Calculated properties

SbB3O6 [P63, #173] by r2SCAN+rVV10 => theoretical density 2.47 g/cc, decomposition energy (negative if stable) 121 meV/atom, cohesive energy of the solid 6.08 eV atom⁻¹
Cd30SnSe22S10 [Cm] by r2SCAN+rVV10 => theoretical density 5.35 g/cc, decomposition energy (negative if stable) 23 meV/atom, cohesive energy of the solid 2.83 eV atom⁻¹